{"formula": "film of LaRh2 on GaAs (110)", "xc": "r2SCAN meta-GGA", "areal energy density of the interface [J/m2]": -0.17}
{"formula": "NbZn3 on Si(110)", "xc": "r2SCAN meta-GGA", "areal energy density of the interface [J/m2]": 0.79}
{"formula": "film of PtSi on Si (111), with Ag segregation", "xc": "r2SCAN meta-GGA", "areal energy density of the interface [J/m2]": 0.89}
{"formula": "ScSn2 on ZnSe(001)", "xc": "r2SCAN meta-GGA", "areal energy density of the interface [J/m2]": -0.48}
{"formula": "film of α-FeSi2 on Si (110), with Ga segregation", "xc": "r2SCAN meta-GGA", "areal energy density of the interface [J/m2]": 1.26}
{"formula": "film of YAu on ZnO (0001)", "xc": "r2SCAN meta-GGA", "areal energy density of the interface [J/m2]": -4.11}
{"formula": "film of TiOs on β-Ga2O3 (001)", "xc": "r2SCAN meta-GGA", "areal energy density of the interface [J/m2]": -1.57}
{"formula": "film of Ho on ZnSe (001)", "xc": "r2SCAN meta-GGA", "areal energy density of the interface [J/m2]": -2.89}